Computed values

compound & symmetry & case & theory & remark & ΔE$_{f}$ [eV] \\
\hline
Ge7 Si9 & Cm & neutral Si vacancy (site 3 of 9), 48-site supercell, μ_Si at the Si-rich limit & LDA & doubtful: it includes the strain energy of another functional's geometry & 3.14 \\
Hf$_{3}$Pd$_{4}$Bi$_{2}$Sb$_{2}$ (hafnium palladium bismuth antimonide) & Fmm2 & neutral Hf self-interstitial, 33-atom supercell, referenced to the pure elements & GGA-PBEsol & - & 0.58 \\
Mg3Y4Ru2 & P2/m & neutral Ru-on-Mg antisite (10-fold site), 36-atom cell, from the pure elements & r²SCAN & - & 0.33 \\
Al5 As4 In1 P2 & P3m1 & neutral P vacancy (site 2 of 2), 48-atom supercell, referenced to the pure elements & vdW-DF2 & doubtful: it includes the strain energy of another functional's geometry & 3.69 \\
Pt5AgZn6 & Cmmm & neutral Pt vacancy (site 1 of 3), 36-atom cell, from the pure elements & BEEF-vdW & doubtful: it includes the strain energy of another functional's geometry & 1.33 \\
Na2CdSnBr6 & R3 & neutral Br interstitial, 30-atom cell, from the pure elements & SevenNet-l3i5+D3(BJ) (machine-learned potential) & - & -0.16 \\
Ca$_{6}$InO$_{8}$ (calcium indium oxide) & Fm$\bar{3}$m & neutral interstitial Kr atom, 30-atom supercell, referenced to the pure elements & PET-MAD-S 1.6 (machine-learned potential) & - & 1.84 \\
BaIrGa$_{2}$ intermetallic & P6$_{3}$/mmc & neutral Ba vacancy, 32-atom supercell, referenced to the pure elements & PET-OMAD-S (machine-learned potential) & - & 2.56 \\
Ga5 In1 Se5 Te1 & - & neutral Se vacancy (site 1 of 5) in a sheet, 36-atom supercell, referenced to the pure elements & SOGGA & doubtful: it includes the strain energy of another functional's geometry & 2.57 \\
Ti$_{4}$WAl$_{2}$C$_{3}$ (titanium tungsten aluminum carbide) & R3m & neutral W-on-Ti antisite (site 3 of 4), 40-atom supercell, referenced to the pure elements & GGA-PBEsol & - & 0.79 \\
shandite Co$_{3}$Sn$_{2}$Se$_{2}$ & R$\bar{3}$m & neutral Co vacancy, 28-atom supercell, referenced to the pure elements & MACE-MPA-0 (machine-learned potential) & - & -0.14 \\
SrMg$_{4}$Zn intermetallic & Pmma & neutral Zn vacancy, 48-atom supercell, referenced to the pure elements & GGA-PBEsol & - & 0.74 \\
Cu$_{4}$Al$_{3}$ intermetallic & R$\bar{3}$ & neutral Cu-on-Al antisite, 28-site supercell, μ_Al at the Al-rich limit & r²SCAN & - & 0.31 \\
PtAg$_{15}$ intermetallic & P$\bar{6}$m2 & neutral Ag vacancy (site 1 of 5), 32-site supercell, μ_Ag at the Ag-rich limit & PET-MAD-S 1.6 (machine-learned potential) & - & 0.81 \\
Mg$_{2}$Sc$_{2}$Au$_{3}$Zn intermetallic & P$\bar{4}$m2 & neutral Au-on-Zn antisite, 32-atom supercell, referenced to the pure elements & GGA-PBEsol & - & -0.85 \\
Ti$_{4}$PdS$_{8}$ (titanium palladium sulfide) & C2/m & neutral Pd self-interstitial, 26-atom supercell, referenced to the pure elements & r²SCAN+SOC & doubtful: it includes the strain energy of another functional's geometry & 0.05 \\
Ta$_{3}$NbW$_{4}$ intermetallic & Pmmm & neutral Nb-on-Ta antisite (site 1 of 2), 32-atom supercell, referenced to the pure elements & r²SCAN & - & 0.13 \\
As5 Ga6 Sb1 & P31m & neutral Ga self-interstitial, 36-atom supercell, referenced to the pure elements & SevenNet-0 (machine-learned potential) & - & 1.45 \\
As1 Hf1 Sb1 Zr1 & P$\bar{3}$m1 & neutral As vacancy (next to 6 Hf), 32-atom supercell, referenced to the pure elements & HSE & doubtful: it includes the strain energy of another functional's geometry & 4.72 \\
Ca2MgZn3 & P63/mmc & neutral Mg vacancy, 36-atom cell, from the pure elements & PET-OMat-S (machine-learned potential) & - & 0.86 \\
In3GaAl2As6 & Cm & neutral As vacancy (next to 2 Ga and 2 In), 36-atom cell, from the pure elements & OFR2 & doubtful: it includes the strain energy of another functional's geometry & 2.96 \\
Li2CaThTe4 & P2/m & neutral Li vacancy (site 2 of 2), 32-atom cell, from the pure elements & HSE & doubtful: it includes the strain energy of another functional's geometry & 3.04 \\
MgIn$_{4}$Ga$_{4}$ intermetallic & I4/mmm & neutral interstitial H atom, 27-atom supercell, referenced to the pure elements & LDA & doubtful: it includes the strain energy of another functional's geometry & 0.87 \\
S1 Se2 Te1 W2 & P3m1 & neutral Se-on-W antisite (next to 3 S and 3 Se), 24-atom supercell, referenced to the pure elements & r²SCAN+rVV10 & doubtful: it includes the strain energy of another functional's geometry & 5.05 \\